splitting of W(CO)$_{4}$* into W(CO)$_{3}$* and CO* on the tetragonal WSi$_{2}$(112) surface with silicon as the outermost layer; harmonic transition-state theory on rev-vdW-DF2 (remark: this method missed its lab check on barriers; no saddle, as the path falls straight to the products); log10 of the forward rate constant in s⁻¹ (200 °C): 10.1; log10 of the forward rate constant in s⁻¹ (300 °C): 10.6; log10 of the forward rate constant in s⁻¹ (400 °C): 11.1; log10 of the backward rate constant in s⁻¹ (300 °C, per site at unit coverages): 7.8
dissociation of adsorbed NHN into adsorbed N$_{2}$ and H on Ir(211); harmonic transition-state theory on r²SCAN+rVV10//rev-vdW-DF2 (remark: the same calculation in rev-vdW-DF2 missed its lab check on barriers); log10 of the forward rate constant in s⁻¹ (200 °C): 6.8; log10 of the forward rate constant in s⁻¹ (300 °C): 8.0; log10 of the forward rate constant in s⁻¹ (400 °C): 8.8; log10 of the backward rate constant in s⁻¹ (300 °C, per site at unit coverages): -3.7
Rh(CH$_{2}$CHCH$_{2}$)(CO)$_{2}$(ads) → Rh(CH$_{2}$CHCH)(CO)$_{2}$(ads) + H(ads) on Si-terminated RhSi(011) (MnP type, axes b < a < c); harmonic transition-state theory on RPBE//rev-vdW-DF2 (remark: a lower path, on which other bonds change too, may exist); log10 of the forward rate constant in s⁻¹ (200 °C): 2.7; log10 of the forward rate constant in s⁻¹ (300 °C): 4.7; log10 of the forward rate constant in s⁻¹ (400 °C): 6.1; log10 of the backward rate constant in s⁻¹ (300 °C, per site at unit coverages): 3.3; log10 of the reaction probability per collision from the gas (300 °C): -6.3
dissociation of adsorbed CH$_{3}$C(CH)OH into adsorbed CH$_{2}$C(CH)OH and H on Cu(111); harmonic transition-state theory on optB88-vdW//rev-vdW-DF2 (remark: the same calculation in rev-vdW-DF2 missed its lab check on barriers); log10 of the forward rate constant in s⁻¹ (200 °C): -1.2; log10 of the forward rate constant in s⁻¹ (300 °C): 1.2; log10 of the forward rate constant in s⁻¹ (400 °C): 2.8; log10 of the backward rate constant in s⁻¹ (300 °C, per site at unit coverages): 7.5
dissociation of adsorbed CH$_{2}$NCCH into adsorbed CHCNCH and H on Ru(10-11); harmonic transition-state theory on rev-vdW-DF2 (remark: this method missed its lab check on barriers); log10 of the forward rate constant in s⁻¹ (200 °C): 7.0; log10 of the forward rate constant in s⁻¹ (300 °C): 8.1; log10 of the forward rate constant in s⁻¹ (400 °C): 8.9; log10 of the backward rate constant in s⁻¹ (300 °C, per site at unit coverages): 7.5; log10 of the reaction probability per collision from the gas (300 °C): 0.0
the reaction CH3CH(CH3)O* → CH3C(CH3)O* + H* on Al-terminated γ-TiAl(110); harmonic transition-state theory on r²SCAN+rVV10//rev-vdW-DF2 (remark: the same calculation in rev-vdW-DF2 missed its lab check on barriers; the slab's lower magnetic state isn't used); log10 of the forward rate constant in s⁻¹ (200 °C): -3.9; log10 of the forward rate constant in s⁻¹ (300 °C): -1.1; log10 of the forward rate constant in s⁻¹ (400 °C): 0.9; log10 of the backward rate constant in s⁻¹ (300 °C, per site at unit coverages): -0.1
the reaction cyclo[CCHCHCHCH]* → cyclo[CCCHCHCH]* + H* on Si-terminated NbSi2(10-12); harmonic transition-state theory on r²SCAN+rVV10//rev-vdW-DF2 (remark: the same calculation in rev-vdW-DF2 missed its lab check on barriers; the surface itself rearranges); log10 of the forward rate constant in s⁻¹ (200 °C): 2.6; log10 of the forward rate constant in s⁻¹ (300 °C): 4.5; log10 of the forward rate constant in s⁻¹ (400 °C): 5.8; log10 of the backward rate constant in s⁻¹ (300 °C, per site at unit coverages): -0.7
the reaction TiCpCl2* → TiCpCl* + Cl* on Al-terminated Al3Ti(110); harmonic transition-state theory on rev-vdW-DF2 (remark: this method missed its lab check on barriers); log10 of the forward rate constant in s⁻¹ (200 °C): 9.8; log10 of the forward rate constant in s⁻¹ (300 °C): 10.3; log10 of the forward rate constant in s⁻¹ (400 °C): 10.7; log10 of the backward rate constant in s⁻¹ (300 °C, per site at unit coverages): 11.5
reaction Ni(PF3)* → Ni* + PF3* on Ni-terminated δ-Ni2Si(100) (axes b < a < c); harmonic transition-state theory on rev-vdW-DF2 (remark: this method missed its lab check on barriers); log10 of the forward rate constant in s⁻¹ (200 °C): 5.7; log10 of the forward rate constant in s⁻¹ (300 °C): 6.9; log10 of the forward rate constant in s⁻¹ (400 °C): 7.8; log10 of the backward rate constant in s⁻¹ (300 °C, per site at unit coverages): 6.9
reaction cod* + O* → cyclo[CH2CH2CHCHCH2CHCHCH]* + OH* on Rh(211), cod: 1,5-cyclooctadiene; harmonic transition-state theory on r²SCAN+rVV10//rev-vdW-DF2 (remark: the same calculation in rev-vdW-DF2 missed its lab check on barriers; the slab's lower magnetic state isn't used); log10 of the forward rate constant in s⁻¹ (200 °C, per site at unit coverages): -1.6; log10 of the forward rate constant in s⁻¹ (300 °C, per site at unit coverages): 0.9; log10 of the forward rate constant in s⁻¹ (400 °C, per site at unit coverages): 2.7; log10 of the backward rate constant in s⁻¹ (300 °C, per site at unit coverages): -4.6
the reaction Mo(Cp)* + O* → Mo(cyclo[CCHCHCHCH])* + OH* on Mo(110); harmonic transition-state theory on RPBE//rev-vdW-DF2 (remark: the barrier may be far too high, as the path may not begin at the reactant's lowest pose); log10 of the forward rate constant in s⁻¹ (200 °C, per site at unit coverages): -2.0; log10 of the forward rate constant in s⁻¹ (300 °C, per site at unit coverages): 0.7; log10 of the forward rate constant in s⁻¹ (400 °C, per site at unit coverages): 2.5; log10 of the backward rate constant in s⁻¹ (300 °C, per site at unit coverages): 7.8
dissociation of adsorbed CH$_{3}$C(CH)NH$_{2}$ into adsorbed CH$_{3}$C(C)NH$_{2}$ and H on Co(0001); harmonic transition-state theory on rev-vdW-DF2 (remark: this method missed its lab check on barriers); log10 of the forward rate constant in s⁻¹ (200 °C): 9.4; log10 of the forward rate constant in s⁻¹ (300 °C): 10.1; log10 of the forward rate constant in s⁻¹ (400 °C): 10.6; log10 of the backward rate constant in s⁻¹ (300 °C, per site at unit coverages): 8.6
loss of one H atom from adsorbed CH$_{3}$CCHCCH$_{3}$ to the Al/Rh-terminated RhAl(110) surface, leaving CH$_{3}$CCHCCH$_{2}$* and H*; harmonic transition-state theory on r²SCAN+rVV10//rev-vdW-DF2 (remark: the same calculation in rev-vdW-DF2 missed its lab check on barriers); log10 of the forward rate constant in s⁻¹ (200 °C): 10.6; log10 of the forward rate constant in s⁻¹ (300 °C): 10.7; log10 of the forward rate constant in s⁻¹ (400 °C): 10.8; log10 of the backward rate constant in s⁻¹ (300 °C, per site at unit coverages): 7.7
the reaction MoO(OH)Cl2* → MoO(OH)Cl* + Cl* on Mo/N-terminated β-Mo2N(001); harmonic transition-state theory on RPBE//rev-vdW-DF2; log10 of the forward rate constant in s⁻¹ (200 °C): 7.5; log10 of the forward rate constant in s⁻¹ (300 °C): 8.5; log10 of the forward rate constant in s⁻¹ (400 °C): 9.2; log10 of the backward rate constant in s⁻¹ (300 °C, per site at unit coverages): 9.0
the reaction NH3* + Cl* → NH2* + HCl* on Si-terminated NiSi2(111); harmonic transition-state theory on optB88-vdW//rev-vdW-DF2 (remark: the same calculation in rev-vdW-DF2 missed its lab check on barriers; a lower minimum lies just before the saddle); log10 of the forward rate constant in s⁻¹ (200 °C, per site at unit coverages): 4.7; log10 of the forward rate constant in s⁻¹ (300 °C, per site at unit coverages): 6.6; log10 of the forward rate constant in s⁻¹ (400 °C, per site at unit coverages): 7.9
the reaction HI* + O* → OH* + I* on Al/Co-terminated CoAl(110); harmonic transition-state theory on rev-vdW-DF2 (remark: this method missed its lab check on barriers; no saddle was found on the path); log10 of the forward rate constant in s⁻¹ (200 °C, per site at unit coverages): 12.4; log10 of the forward rate constant in s⁻¹ (300 °C, per site at unit coverages): 12.6; log10 of the forward rate constant in s⁻¹ (400 °C, per site at unit coverages): 12.8; log10 of the backward rate constant in s⁻¹ (300 °C, per site at unit coverages): 0.0
reaction Ti(N(CH3)2)2(NH2)Cl2* → Ti(N(CH3)2)2Cl2* + NH2* on N/Ti-terminated TiN(100); harmonic transition-state theory on rev-vdW-DF2 (remark: this method missed its lab check on barriers); log10 of the forward rate constant in s⁻¹ (200 °C): 1.0; log10 of the forward rate constant in s⁻¹ (300 °C): 3.2; log10 of the forward rate constant in s⁻¹ (400 °C): 4.6; log10 of the backward rate constant in s⁻¹ (300 °C, per site at unit coverages): 5.5
surface reaction NH$_{3}$(ads) + Br(ads) → NH$_{2}$(ads) + HBr(ads) on Si-terminated C49 TiSi$_{2}$(021) (a < c < b setting); harmonic transition-state theory on rev-vdW-DF2 (remark: this method missed its lab check on barriers); log10 of the forward rate constant in s⁻¹ (200 °C, per site at unit coverages): 2.8; log10 of the forward rate constant in s⁻¹ (300 °C, per site at unit coverages): 4.6; log10 of the forward rate constant in s⁻¹ (400 °C, per site at unit coverages): 5.9; log10 of the backward rate constant in s⁻¹ (300 °C, per site at unit coverages): 8.9
reaction Ru(dmbd)* → Ru(CH3C(CH)C(CH2)CH3)* + H* on Ru/Si-terminated CsCl-type RuSi(110), dmbd: 2,3-dimethylbutadiene; harmonic transition-state theory on optB88-vdW//rev-vdW-DF2 (remark: the same calculation in rev-vdW-DF2 missed its lab check on barriers); log10 of the forward rate constant in s⁻¹ (200 °C): 1.7; log10 of the forward rate constant in s⁻¹ (300 °C): 3.7; log10 of the forward rate constant in s⁻¹ (400 °C): 5.1; log10 of the backward rate constant in s⁻¹ (300 °C, per site at unit coverages): 8.5
conversion of adsorbed MoO$_{2}$Br$_{2}$ and adsorbed SiH$_{3}$ into adsorbed MoO$_{2}$Br and adsorbed SiH$_{3}$Br on Si-terminated Mo$_{3}$Si(110); harmonic transition-state theory on RPBE//rev-vdW-DF2 (remark: close to its periodic image, so may depend on the cell's size; a lower path, on which other bonds change too, may exist); log10 of the forward rate constant in s⁻¹ (200 °C, per site at unit coverages): 4.5; log10 of the forward rate constant in s⁻¹ (300 °C, per site at unit coverages): 5.9; log10 of the forward rate constant in s⁻¹ (400 °C, per site at unit coverages): 6.9; log10 of the backward rate constant in s⁻¹ (300 °C, per site at unit coverages): 2.7
loss of one I atom from adsorbed SiH$_{3}$I to the Ni/Si-terminated NiSi(111) surface, leaving SiH$_{3}$* and I*; harmonic transition-state theory on RPBE//rev-vdW-DF2 (remark: the saddle is mainly another motion than the bond's breaking; the reactant is unbound in this method, so this means little); log10 of the forward rate constant in s⁻¹ (200 °C): 8.2; log10 of the forward rate constant in s⁻¹ (300 °C): 8.8; log10 of the forward rate constant in s⁻¹ (400 °C): 9.2
dissociation step *CHCCHC → *CCHC + *CH on the (111) facet of Ni; harmonic transition-state theory on r²SCAN+rVV10//rev-vdW-DF2 (remark: the same calculation in rev-vdW-DF2 missed its lab check on barriers); log10 of the forward rate constant in s⁻¹ (200 °C): -1.7; log10 of the forward rate constant in s⁻¹ (300 °C): 0.9; log10 of the forward rate constant in s⁻¹ (400 °C): 2.7; log10 of the backward rate constant in s⁻¹ (300 °C, per site at unit coverages): 5.8
breakup of surface-bound H$_{2}$O into an adsorbed OH fragment and one hydrogen adatom on the scandium/silicon-terminated (010) face of ScSi (c the shortest axis, b the longest); harmonic transition-state theory on RPBE//rev-vdW-DF2; log10 of the forward rate constant in s⁻¹ (200 °C): 7.6; log10 of the forward rate constant in s⁻¹ (300 °C): 8.5; log10 of the forward rate constant in s⁻¹ (400 °C): 9.1; log10 of the backward rate constant in s⁻¹ (300 °C, per site at unit coverages): -2.7; log10 of the reaction probability per collision from the gas (300 °C): -2.5
loss of one H atom from adsorbed H$_{2}$O to the Co/Si-terminated CoSi(100) surface, leaving OH* and H*; harmonic transition-state theory on r²SCAN+rVV10//rev-vdW-DF2 (remark: the same calculation in rev-vdW-DF2 missed its lab check on barriers; the slab's lower magnetic state isn't used); log10 of the forward rate constant in s⁻¹ (200 °C): 3.8; log10 of the forward rate constant in s⁻¹ (300 °C): 5.2; log10 of the forward rate constant in s⁻¹ (400 °C): 6.3; log10 of the reaction probability per collision from the gas (300 °C): -3.3
reaction SiN(C(CH3)(NCH3))(CH3)* → Me-amd* + Si* on Si-terminated CoSi2(111), Me-amd: N,N'-dimethylacetamidinate; harmonic transition-state theory on rev-vdW-DF2 (remark: this method missed its lab check on barriers); log10 of the forward rate constant in s⁻¹ (200 °C): -3.3; log10 of the forward rate constant in s⁻¹ (300 °C): -0.2; log10 of the forward rate constant in s⁻¹ (400 °C): 1.9; log10 of the backward rate constant in s⁻¹ (300 °C, per site at unit coverages): 3.3
the reaction Al(N(CH3)2)(C2H5)2* → Al(C2H5)2* + N(CH3)2* on Al/Sc-terminated Al3Sc(111); harmonic transition-state theory on optB88-vdW//rev-vdW-DF2 (remark: the same calculation in rev-vdW-DF2 missed its lab check on barriers); log10 of the forward rate constant in s⁻¹ (200 °C): 6.7; log10 of the forward rate constant in s⁻¹ (300 °C): 7.9; log10 of the forward rate constant in s⁻¹ (400 °C): 8.7; log10 of the backward rate constant in s⁻¹ (300 °C, per site at unit coverages): 8.6; log10 of the reaction probability per collision from the gas (300 °C): 0.0
Pt(CH$_{3}$)$_{2}$* + H* → Pt(CH$_{3}$)* + CH$_{4}$* step on the (111) surface of Pt; harmonic transition-state theory on RPBE//rev-vdW-DF2; log10 of the forward rate constant in s⁻¹ (200 °C, per site at unit coverages): 3.8; log10 of the forward rate constant in s⁻¹ (300 °C, per site at unit coverages): 5.4; log10 of the forward rate constant in s⁻¹ (400 °C, per site at unit coverages): 6.5; log10 of the backward rate constant in s⁻¹ (300 °C, per site at unit coverages): 3.0
reaction between surface-bound AlBr and H that leaves Al and HBr adsorbed on an Al$_{3}$Ta(110) surface terminated by aluminum; harmonic transition-state theory on RPBE//rev-vdW-DF2 (remark: the surface itself rearranges; only an estimate, as no saddle converged); log10 of the forward rate constant in s⁻¹ (200 °C, per site at unit coverages): 3.5; log10 of the forward rate constant in s⁻¹ (300 °C, per site at unit coverages): 5.5; log10 of the forward rate constant in s⁻¹ (400 °C, per site at unit coverages): 6.8
surface reaction MoO(OH)* + H* → MoO* + H$_{2}$O* on the Si-terminated Mo$_{5}$Si$_{3}$(110) surface; harmonic transition-state theory on RPBE//rev-vdW-DF2 (remark: the saddle is only one stage's, and another may be higher; a lower path, on which other bonds change too, may exist; DFT didn't follow the whole path); log10 of the forward rate constant in s⁻¹ (200 °C, per site at unit coverages): -8.3; log10 of the forward rate constant in s⁻¹ (300 °C, per site at unit coverages): -4.7; log10 of the forward rate constant in s⁻¹ (400 °C, per site at unit coverages): -2.2; log10 of the backward rate constant in s⁻¹ (300 °C, per site at unit coverages): 4.3
CCCC* → 2 C2* on Al/Ir-terminated IrAl(110); harmonic transition-state theory on r²SCAN+rVV10//rev-vdW-DF2 (remark: the same calculation in rev-vdW-DF2 missed its lab check on barriers); log10 of the forward rate constant in s⁻¹ (200 °C): -2.0; log10 of the forward rate constant in s⁻¹ (300 °C): 0.7; log10 of the forward rate constant in s⁻¹ (400 °C): 2.5; log10 of the backward rate constant in s⁻¹ (300 °C, per site at unit coverages): -6.2
the reaction IrCl(CO)3* → Ir(CO)3* + Cl* on Si-terminated IrSi(011) (axes b < a < c); harmonic transition-state theory on optB88-vdW//rev-vdW-DF2 (remark: the same calculation in rev-vdW-DF2 missed its lab check on barriers; it probably has a faster way to split); log10 of the forward rate constant in s⁻¹ (200 °C): 6.7; log10 of the forward rate constant in s⁻¹ (300 °C): 7.5; log10 of the forward rate constant in s⁻¹ (400 °C): 8.0; log10 of the backward rate constant in s⁻¹ (300 °C, per site at unit coverages): 2.3; log10 of the reaction probability per collision from the gas (300 °C): 0.0
the reaction W((CH3)3CN)* → W* + (CH3)3CN* on W(110); harmonic transition-state theory on optB88-vdW//rev-vdW-DF2 (remark: the same calculation in rev-vdW-DF2 missed its lab check on barriers; a bond is so stretched that an adsorbate may be little more than its pieces; a ligand is bound by another atom than usual; the saddle has no imaginary mode on a rigid slab; the path may not begin at the reactant's pose); log10 of the forward rate constant in s⁻¹ (200 °C): 4.2; log10 of the forward rate constant in s⁻¹ (300 °C): 5.7; log10 of the forward rate constant in s⁻¹ (400 °C): 6.6